Computed values

compound & space group & system & method & remark & result \\
\hline
TaW₄ & R3̄m, no. 166 & +2% equibiaxial strain in (112̄0), other strain components zero & OFR2 & - & calculated band gap 0.00 eV \\
AgInSeTe & R3m, no. 160 & - & DFT (PBEsol) & - & volume 30.0 Å³ per atom \\
Ag₃Pt₄Zn & I4/mmm, no. 139 & - & r2SCAN+D3(BJ)-ATM & - & density of states within about 0.2 eV of the Fermi level 0.410 states/eV per atom \\
Zn3Al & C2/m & +2% biaxial strain in the (010) plane, other dimensions held & HISS & - & density of states within about 0.2 eV of the Fermi level 0.255 states/eV per atom; mean Fermi velocity 15.02 10⁵ m/s; mean in-plane stress, positive in tension 3.110 GPa \\
ordered Ba₂As₀.₅P₀.₅ & P4/mmm, no. 123 & - & MACE-MPA-0 (machine-learned potential) & - & volume 39.4 Å³ per atom \\
HfTiAgCu & P4mm, no. 99 & - & DFT (LDA) & - & formation energy -0.12 eV per atom \\
W2Al & I4/mcm & - & MACE-MPA-0 (machine-learned potential) & - & volume 15.2 Å³ per atom \\
TiV₃C₂ & P3m1, no. 156 & - & SevenNet-0 (machine-learned potential) & - & formation energy -0.54 eV per atom \\
Ag2TiInO4 & C2/m & - & hybrid DFT (HSE06) & not the ground state & largest spin moment on one atom 0.766 μB \\
ordered CuGa₀.₅Al₀.₅Te₂ & I4̄2m, no. 121 & - & r2SCAN+D3(BJ)-ATM & - & formation energy -0.36 eV per atom \\
Y₃PdAg₂ & P4/mmm, no. 123 & - & WC & - & calculated band gap 0.00 eV \\
Ba4PBr5 & Immm & - & DFT (r2SCAN) & - & static dielectric constant 9.8 \\